* the reaction Rh(CH2CHCH2)(CO)2* → Rh(CH2CHCH2)(CO)* + CO* on Si-terminated MnP-type RhSi(011) (axes b < a < c) precovered with 12.6 Si per nm², 1.58 nm² cell: harmonic transition-state theory on rev-vdW-DF2 (remark: this method missed its lab check on clean surfaces' barriers; the barrier may be too high, as the path starts above the reactants' lowest state; the search may have missed a lower arrangement of the layer; may be too fast, as any rise to the separated fragments isn't counted) common logarithm of the reaction probability per molecule striking the surface from the gas at 300 °C 0.0
* amorphous In-Ga oxide (In:Ga = 1:1), In atom (bonded to 5 O; 3.61 Å from the defect) at interstitial H (charge +1; as a hydroxyl; nearest metals In at 2.7 Å, In at 2.7 Å, In at 2.8 Å, Ga at 3.0 Å and Ga at 3.4 Å): HSE06 on r2SCAN geometries (remark: such values missed their lab check, which had only other elements; a learned potential made the glass) quadrupole coupling constant C_Q of ¹¹⁵In 261 MHz
* vapor-phase ligand metathesis of Zr(CH$_3$)$_2$F$_2$ with Al(CH$_3$)$_3$ giving Zr(CH$_3$)$_3$F and Al(CH$_3$)$_2$F: collision-limit rate theory on PW6B95-D3(BJ)//ωB97X-D3(BJ) (remark: not checked against measurements; no saddle was found, and the real rate may be far lower) log10 of the upper-bound bimolecular rate constant in cm³/(molecule·s) at 100 °C (high-pressure limit) -13.6, log10 of the upper-bound bimolecular rate constant in cm³/(molecule·s) at 200 °C (high-pressure limit) -12.5, log10 of the upper-bound bimolecular rate constant in cm³/(molecule·s) at 300 °C (high-pressure limit) -11.9, log10 of the upper-bound bimolecular rate constant in cm³/(molecule·s) at 400 °C (high-pressure limit) -11.4
* Th diffusion along the Σ5 (310)[001] symmetric tilt grain boundary in fcc Ir: RPBE (remark: the same calculation in r2SCAN missed its lab check) energy change on segregation from the lowest-energy site in bulk Ir (negative if energetically favourable) -3.61 eV
* aqueous conversion of [WO(C2HO4)(C2O4)2(H2O)]⁻ (pentagonal bipyramidal, singlet, ligand bound by 5 carboxyl O, protonated at carboxyl O) to [WO2(C2HO4)(C2H2O4)(C2O4)]⁻ (octahedral, singlet, ligand bound by 4 carboxyl O, protonated at carboxyl O ×3), balanced by liquid water; ligand, in any protonation state: oxalate: r2SCAN-D4/SMD//B3LYP-D4 with no outer waters (remark: not checked against measurements) ΔG⦵ at 25 °C 1.1 kJ mol⁻¹
* zircon-type HfSiO$_4$, Co at the Hf position (CoHf), spin state with total moment 4 μB for defect charge -1 and 3 μB for defect charge -2: DFT-r2SCAN (remark: such values missed their lab check) 0 K emission peak width (FWHM) for capture of a CBM electron by the -1 charge state 0.52 eV, PL band width W(0 K) for hole capture by the -2 state 0.49 eV
* Si$_2$N$_2$O (#36), P–P defect pair (PSi–PSi), charge +1, spin 1/2, about C1 symmetry, nucleus: P with 3 N at 1.66 to 1.67 Å, part of the defect and with the most spin: PBEsol on HSE06 geometries (remark: this charge is never the stable one; the isotropic part lacks core polarization; in a test radical the isotropic part was over 25% off the all-electron value) isotropic ³¹P hyperfine coupling constant 3310 MHz, ³¹P dipolar HFC A$_{dip}$ (A∥ = A$_{iso}$ + 2A_dip) 153 MHz
* baddeleyite (ZrO$_2$), Hf–F defect pair (HfZr–FO), charge 0, spin 1/2, on the O site with 3 Zr at a mean 2.09 Å, about C1 symmetry, nucleus: Zr with 7 O at 2.07 to 2.26 Å, 3.39 Å from the atom with the most spin: DD-PBE0 on HSE06 geometries (remark: hardly checked against measurements for such a metal; much of the isotropic part may be the PAW potential's error; the isotropic part is numerically unsure by about 3 MHz; the orbital term is left out, and may be large; the isotropic part lacks core polarization) isotropic ⁹¹Zr HFCC -5.61 MHz
* luzonite-type Ga$_{0.75}$Al$_{0.25}$As, In at the Ga position (InGa), atomically ordered alloy: DD-RSH-CAM only stable charge state q 0.00 e
* clean Ge(111)-2×2 with adatoms, reaction Ga(C2H5)3(g) → Ga(C2H5)2* + C2H5* (dissociative adsorption; Ga(C2H5)2 goes to the Ge rest atom and C2H5 to the Ge adatom) at an adatom and the nearest rest atom (bare Ge and bare Ge), 1.66 nm² cell: RPBE//r2SCAN+rVV10 (remark: not checked against measurements) adsorption energy before reaction (negative if bound) 0.21 eV, reaction energy from separated reactants to product -0.50 eV
* amorphous In-Ga mixed oxide with a molar In-to-Ga ratio of 1:2, Ga atom (bonded to 5 O; 2.62 Å from the defect) at an O vacancy holding one H (charge -1; as H on metal; the missing O was bonded to 2 In and 1 Ga; nearest metals In at 1.9 Å, In at 1.9 Å, Ga at 1.9 Å, In at 3.3 Å and Ga at 3.5 Å): DFT-r2SCAN (remark: such values missed their lab check; a learned potential made the glass; metals trap two of the electrons, and in HSE06 such forms are almost never as stable as charge +1; the sign means little, as η is near 1) ⁷¹Ga QCC (C_Q) -21.9 MHz, electric field gradient asymmetry parameter 0.90
* H-covered Si(110) surface, apart from the reacting sites, reaction SiH4(g) → SiH3* + H* (dissociative adsorption) at two top atoms that face each other across a trough (bare Si and bare Si), surface supercell of 1.25 nm²: HSE06-D3(BJ)//r2SCAN+rVV10 (remark: not checked against measurements) adsorption energy before reaction (negative if bound) -0.28 eV, reaction energy from separated reactants to product -2.51 eV
* 4H-SiC(0001) surface with each topmost Si atom terminated by one H atom, etch step (*C)3Si• + NF3(g) → (*C)3SiF + NF2(g) (the dangling bond taking F from NF3), in-plane cell area of 0.98 nm²: r2SCAN+rVV10 (remark: this method missed its lab check on barriers; on the hexagonally stacked one of this polytype's two terraces; semilocal DFT tends to lower or remove radicals' barriers) E(TS) − E(adsorbed reactants) 0.09 eV, transition-state energy relative to the separated reactants -0.06 eV, back-reaction barrier from an intermediate 4.15 eV, effective barrier (largest energy rise from an earlier to a later state along the pathway, including desorption) 0.14 eV
* gaseous In(NCO)2, name: bis(isocyanato)indium: binary-encounter-Bethe (BEB) theory on G0W0 levels//ωB97X-D3(BJ) (remark: not checked against measurements) electron-impact total ionization cross section (TICS) at 70 eV 13.1 Å², electron-impact total ionization cross section (TICS) at 100 eV 13.4 Å², electron-impact total ionization cross section (TICS) at 200 eV 11.4 Å², electron-impact total ionization cross section (TICS) at 500 eV 7.18 Å², electron-impact total ionization cross section (TICS) at 1000 eV 4.48 Å²
* hydroxylated alpha-phase Al$_2$O$_3$ (0001) with 15.3 × 10¹⁴ bridging OH groups per cm², surface O atom (bonded to 2 Al, and to Al of the adsorbate; 0.1 Å below the adsorbate-free surface's top heavy atom; one of 2 alike) beside the adsorbed product of the step O-H* + O-AlMe2* → (O)2AlMe* + CH4 (earlier: AlMe3 monomer binds at O-H and loses Me as CH4), coverage 0.73 × 10¹⁴ cm⁻²: PBEsol ΔSCF on r2SCAN+rVV10 geometries (remark: its lab check passed, but had no case like this; the product may have lower forms) BE(O 1s) relative to E$_{vac}$ of the surface prior to adsorption (single-line experimental calibration) 534.17 eV, ΔBE(O 1s) vs. the substrate peak -0.17 eV
* amorphous Si:H at 10 at.% H concentration (cell composition H$_{12}$Si$_{108}$), reaction Si-Si + H2S → Si-SH + H-Si of one molecule with one Si-Si bond, single site chosen for low TS energy: bond length 2.35 Å, attacked Si bound to 4 Si, leaving Si bound to 4 Si at 99°, 104° and 119° to the reacting bond: rev-vdW-DF2 on r2SCAN+rVV10 geometries (remark: barely checked against measurements; a learned potential made the glass; probably about 0.2 eV too low, to judge by coupled cluster on molecules; the highest of 2 saddles) ΔE‡ relative to the molecule's lowest minimum beside the bond 0.65 eV
* a bilayer of MoSiGeN4 (N-Si-N-Mo-N-Ge-N from the bottom) in AbBcBbA BaAcAaB stacking, sites lettered from the bottom, anions in capitals: r2SCAN+rVV10 (remark: not checked against measurements) Δφ (electrostatic potential in vacuum, above minus below) -1122.2 mV, Δn$_e$ transferred from the lower to the upper layer 1.60 ×10¹² cm⁻²
* HfSSe/SnS$_2$ heterobilayer (HfSSe on top, ordered S-Hf-Se from the bottom) under interlayer sliding from AbC AbC to AbC BcA stacking, stacking listed bottom to top, anions in uppercase, layers strained to a common in-plane lattice constant: rev-vdW-DF2 (remark: not checked against measurements; sensitive to the choice of valence shells) binding energy between the layers in AbC AbC stacking 17.96 meV/Å², E$_b$ for sliding from AbC AbC stacking 24.39 meV per unit cell, sliding energy barrier per unit area, starting from AbC AbC stacking 2.085 meV/Å², sliding activation energy out of AbC BcA stacking 6.70 meV per unit cell, maximum lateral shear stress between the layers, starting from AbC AbC stacking 417 MPa
* ZnO (hexagonal, P63mc) with 2.78% Ce occupancy on the Zn site (1.2×10²¹ cm⁻³), neutral dopants in periodic images, cell of undoped host at r2SCAN, C$_s$, no SOC: TASK on r2SCAN geometries (remark: not checked against measurements; another form is close in energy, and other methods may prefer it) Ce-projected weight of the conduction-band edge 1.9 %, minority-minus-majority spin splitting of the conduction band minimum (CBM) 0.022 eV
* solution-phase Si-Si bond oxidation of Si(SiH$_3$)F$_2$-SiH$_3$ (Si cluster model, oxidizer: H$_2$O$_2$, solvent: water), microsolvated by 6 additional H2O, c(etchant) = 1 mol/L, oxidation in multiple steps: ωB97M-V/C-PCM//B3LYP-D4 (remark: this method missed its lab check; the change with temperature is unreliable) log10 of the reaction rate per bond in 1/s from the Eyring equation at 80 °C with 1 M etchant 0.3
* GaN (P63mc) with Hf on 1.39% of the Ga sites (6.1×10²⁰ cm⁻³), periodic array of neutral dopants, at the undoped r2SCAN lattice, no spin-orbit coupling: LAK on r2SCAN geometries (remark: the same calculation in HSE06 missed its lab check) computed E$_g$(charged) − E$_g$(neutral) for the undoped host with as many extra electrons in jellium -0.010 eV, increase in the absorption threshold energy on adding the same number of electrons to the undoped host in jellium 1.041 eV, optical effective mass for the same electron doping modelled by a uniform neutralising background instead of dopants 0.373 mₑ, unscreened plasma energy E$_p$ of the undoped host with an equal conduction-electron density on a uniform positive background 1.50 eV
* single gold adatom on aluminum (111) subjected to 3% in-plane biaxial compression: r2SCAN+rVV10 (remark: this method missed its lab check on metal adatoms) E$_{ad}$, free-atom reference (negative for exothermic adsorption) -3.473 eV
* near-interface V_Ga at Al$_2$O$_3$/Ga-terminated GaAs(001), 9.0 Å into the GaAs from interface 2, the lower cation-terminated (001) face of GaAs against Al2O3, at a site bonded to 4 As: TASK (remark: one site in one model; shallow levels aren't counted; the defect moves or rebonds away from this site) equilibrium trap charge state with the Fermi level at E$_v$ of GaAs 1 e, stable defect charge state at E$_F$ = E$_C$ of GaAs -3 e
* fluorinated monoclinic HfO2(-111), with 18.3 F per nm², one impact of a neutral 75 eV Ar atom, incident along the normal, aimed at a point 0.1 Å from the highest Hf atom, on a line that passes 0.54 Å from F 1.8 Å above the top and 0.10 Å from Hf at the top, slab at 0 K, depths below the host's highest atom, negative above it: r2SCAN molecular dynamics (remark: one trajectory, not a mean) instantaneous penetration depth of the projectile at 0.7 fs -4.95 Å, instantaneous penetration depth of the projectile at 4.1 fs -4.30 Å, instantaneous penetration depth of the projectile at 7.5 fs -3.65 Å, instantaneous penetration depth of the projectile at 11.1 fs -3.01 Å, instantaneous penetration depth of the projectile at 13.5 fs -2.63 Å, instantaneous penetration depth of the projectile at 15.3 fs -2.38 Å
* amorphous Ga-Zn mixed oxide with a molar Ga-to-Zn ratio of 5:1, O atom (bonded to 2 Ga and 2 Zn; 3.28 Å from the defect) at an O vacancy holding one H (charge +1; as H on metal; the missing O was bonded to 3 Ga; nearest metals Ga at 1.8 Å, Ga at 2.3 Å, Ga at 3.1 Å, Zn at 3.1 Å and Ga at 3.5 Å): DFT-r2SCAN (remark: such values missed their lab check; a learned potential made the glass) ¹⁷O QCC (C_Q) -2.39 MHz, electric field gradient asymmetry parameter 0.52
* (Mg + Sb)-doped rutile TiO$_2$ (12-f.u. cell, Ti sites substituted with 2 Mg and 4 Sb), lowest arrangement found, stress-free, space group Pmmn, the ideal rutile cell's axes a ≤ b, single domain at 0 K and fixed strain: r2SCAN+rVV10 with PBEsol's Born charges and ε∞ (remark: this method missed its lab check; undoped rutile TiO2 comes out much too soft) lowest principal static dielectric constant 21.2, intermediate principal static dielectric constant 31.5, largest principal zero-frequency dielectric constant 34.2
* polar Pca2_1 Hf$_{0.5}$Zr$_{0.5}$O$_2$(001) slab between the Ti faces of two TiN(111) electrodes shorted together, 8 cation planes thick, ordered alloy, rock-salt TiN strained to fit the film, abrupt single-domain model, polarization counted from cubic fluorite, with Nb in place of all the outermost cations and 1/2 O added for each outermost cation at its top interface, polarized away from the top interface, at the interface that the polarization points toward: r2SCAN+rVV10 (remark: not checked against measurements; the film became distorted at an interface; the film reconstructed here) interfacial Zr–Ti contact density (Zr in the film, Ti in the electrode) 13.9 per nm², shortest contact distance between film Zr and electrode Ti atoms 2.90 Å, ⟨d⟩ of Zr(film)–Ti(electrode) contacts 3.38 Å
* HfZrO4 (Pc), Ta on Hf's site next to interstitial H, net spin 1 μB at charge +1 and 0 μB at charge 0, in a metastable form at charge +1: DFT-HSE06 (remark: one charge is never the lowest (negative U); a lower electronic state was found; such values missed their lab check) lattice relaxation energy in charge state +1, starting from the relaxed structure of charge state 0 2.42 eV, lattice relaxation energy in charge state 0, starting from the relaxed structure of charge state +1 2.99 eV
* reaction HfH(NH2)CpCl* → Hf(NH2)CpCl* + H* on Hf/N-terminated HfN(100): r2SCAN+rVV10//rev-vdW-DF2 (remark: the same calculation in rev-vdW-DF2 missed its lab check) reaction barrier measured from the adsorbed reactant 1.01 eV
* near-interface V_Al in a pseudomorphic Al$_{0.25}$Ga$_{0.75}$N/GaN(0001) heterostructure, 1.6 Å deep on the Al$_{0.25}$Ga$_{0.75}$N side of interface 1 with Ga-polar (0001) GaN, 4 N neighbours: DFT-r2SCAN (remark: one site in one model; one charge is only metastable; the defect moves or rebonds away from this site; the same calculation in HSE06 missed its lab check) (+4/+3) charge transition level above the VBM of GaN -0.30 eV
* aqueous cleavage of the Sn-O bond of Sn(OH)3-OZn(OH)(H2O)2 (a cluster model of an oxide of In, Ga, Zn or Sn, such as IGZO or ITO) by H2O2 (keeping its O-O bond), 1 M etchant, 3 more waters treated explicitly, bond from the metal to the incoming group forms first: LC-ωPBE-D3(BJ)/SMD//B3LYP-D4 (remark: this method missed its lab check; includes the metal's uptake of water; the metal may hold too few waters; forms with a further bridge, which can be much lower, were left out) G$_{rel}$ of the reactant complex (RC) at 25 °C, with the infinitely separated reactants set to zero -98.4 kJ mol⁻¹, ΔG$_{TS1}$ relative to the sum of the isolated reactants (Sn–O bond making, T = 25 °C) -60.2 kJ mol⁻¹, G$_{rel}$ of the 1st intermediate (intact bond, new metal-bound group other than H2O, T = 25 °C, referenced to separated reactants) -83.9 kJ mol⁻¹, ΔG(separated reactants → TS2) at 25 °C with 2 H transfers in TS2 -67.1 kJ mol⁻¹, G(INT2) − G(separated reactants) at 25 °C (bond intact, new non-aqua ligand on the metal) -97.4 kJ mol⁻¹
* the gas-phase reaction [Y(NMe2)3]2 → 2 Y(NMe2)3: a collision-limit estimate on ωB97M-V//PBE0-D3(BJ) (remark: not checked against measurements) log10 of the upper limit to the high-pressure-limit rate constant (s⁻¹) at 200 °C -8.7, log10 of the upper limit to the high-pressure-limit rate constant (s⁻¹) at 300 °C -3.8, log10 of the upper limit to the high-pressure-limit rate constant (s⁻¹) at 400 °C -0.5